Task: estimate the HSE06 result for Ag3 F7 Y1 (space group Cm).
Answer: sizes of the largest moments within atomic spheres (Ag) 0.28 μB

Q: What does r2SCAN give for Al6 Co1 (space group Cmcm)?
A: The states at the Fermi level is 0.42 per eV per atom.

Q: What does r2SCAN+U give for Ba2 Cu1 Mo1 O6 (space group I4/mmm)?
A: The field gradient Vzz (Ba) is -0.141 ×10²¹ V/m², the field gradient's asymmetry (Ba) is 0.02, the quadrupole coupling size (Ba) is 0.805 MHz, the highest NQR line (Ba) is 0.403 MHz, the field gradient Vzz (Cu) is -18.9 ×10²¹ V/m² and the field gradient's asymmetry (Cu) is 0.00.

Task: estimate the r2SCAN+U shifted to the HSE06 gap result for LiPbVCl6 (space group P312).
Answer: refractive index at long wavelengths 1.92, electronic permittivity 3.70, refractive index at 589 nm 1.99, birefringence at long wavelengths 0.013, birefringence at 589 nm 0.015 and Abbe number 18

Q: What does r2SCAN+U give for potassium monoferrite (space group Pbca)?
A: The distance to the next valence band of its spin is 0.00 eV.

Q: What does r2SCAN give for Ag1 Ga1 Mg1 Pd1 (space group F-43m)?
A: The interband ε2 (0.5 eV) is 32, the interband ε2 (0.75 eV) is 9.5, the interband ε2 (1 eV) is 3.6, the interband ε2 (1.25 eV) is 2.0, the interband ε2 (1.5 eV) is 1.3 and the interband ε2 (2 eV) is 0.52.

Q: What does HSE06 give for Ag1 Ca2 Sb1 (space group Fm-3m)?
A: The calculated band gap is 0.00 eV.

Q: What does r2SCAN give for Cs1 Li1 S2 Zn1 (space group I-4m2)?
A: The field gradient Vzz (Cs) is -4.72 ×10²¹ V/m², the field gradient's asymmetry (Cs) is 0.00, the quadrupole coupling size (Cs) is 0.391 MHz, the highest NQR line (Cs) is 0.084 MHz, the field gradient Vzz (Li) is -0.02 ×10²¹ V/m² and the field gradient's asymmetry (Li) is 0.00.

Q: What does r2SCAN+rVV10 give for SrCaAuBi (space group F-43m)?
A: The calculated least direct gap is 0.54 eV and the calculated band gap with spin-orbit coupling is 0.23 eV.

Task: estimate the r2SCAN+rVV10 result for C8H10Br2Cl4N6O2Pd (space group P-1).
Answer: elastic constant (C44) 9.3 GPa, elastic constant (C55) 5.1 GPa, elastic constant (C66) 9.2 GPa, elastic constant (C14) 0.8 GPa, elastic constant (C15) -1.6 GPa and elastic constant (C16) 0.6 GPa

Task: estimate the r2SCAN result for Au2 Ga2 Hf1 Zr1 (space group P-6m2).
Answer: mean Bader basin volume (Hf) 15.0 Å³, mean Bader basin volume (Zr) 14.2 Å³, mean Bader basin volume (Au) 23.9 Å³ and mean Bader basin volume (Ga) 16.3 Å³

Task: estimate the r2SCAN result for Ta3InB2 (space group P63/mmc).
Answer: states at the Fermi level 0.31 per eV per atom